Crystal  Space group  System  Method  Remark  Result
beta-Si3N4  -  Cr at the Si position, charge -1, spin 3/2, about Cs symmetry, nucleus: N with 2 Si at 1.68 Å and 1 Cr at 1.89 Å, 1.89 Å from the atom with the most spin  r2SCAN on HSE06 geometries  in a test radical the isotropic part was over 25% off the all-electron value  ¹⁴N isotropic hyperfine coupling constant -3.06 MHz; ¹⁴N dipolar HFCC A_dip (A∥ = A_iso + 2A_dip) 0.76 MHz
wurtzite AlN  -  N self-interstitial, charge -2, spin 1/2, about Cs symmetry, nucleus: N with 4 Al at 1.75 to 1.97 Å, with the most spin  r2SCAN on HSE06 geometries  this charge is never the stable one; in a test radical the isotropic part was over 25% off the all-electron value  ¹⁴N isotropic hyperfine coupling constant 55.7 MHz; ¹⁴N dipolar HFCC A_dip (A∥ = A_iso + 2A_dip) 23.8 MHz
BN  F-43m  defect pair of a B vacancy and a N vacancy, charge +1, spin 1/2, about Cs symmetry, nucleus: N with 3 B at 1.52 Å, with the most spin  PBEsol on HSE06 geometries  -  ¹⁴N isotropic hyperfine coupling constant 37.3 MHz; ¹⁴N dipolar HFCC A_dip (A∥ = A_iso + 2A_dip) 25.2 MHz; CQ(¹⁴N) 1.07 MHz; net unpaired spin inside the atomic Voronoi polyhedron 0.475 electrons
sinoite (Si2N2O)  -  defect pair of a H interstitial and a H interstitial, charge +1, spin 1/2, about C1 symmetry, nucleus: N with 3 Si at 1.72 to 1.73 Å, 2.46 Å from the atom with the most spin  PBEsol on HSE06 geometries  this charge is never the stable one  ¹⁴N isotropic hyperfine coupling constant 7.07 MHz; ¹⁴N dipolar HFCC A_dip (A∥ = A_iso + 2A_dip) 3.25 MHz; CQ(¹⁴N) -1.79 MHz; net unpaired spin inside the atomic Voronoi polyhedron 0.058 electrons
wurtzite GaN  P63mc  Sb on N's site, charge +1, spin 1/2, about C1 symmetry, nucleus: N with 4 Ga at 1.91 to 1.98 Å, 3.26 Å from the atom with the most spin  PBEsol on HSE06 geometries  -  ¹⁴N isotropic hyperfine coupling constant 7.97 MHz; ¹⁴N dipolar HFCC A_dip (A∥ = A_iso + 2A_dip) 4.18 MHz; CQ(¹⁴N) 0.53 MHz; net unpaired spin inside the atomic Voronoi polyhedron 0.083 electrons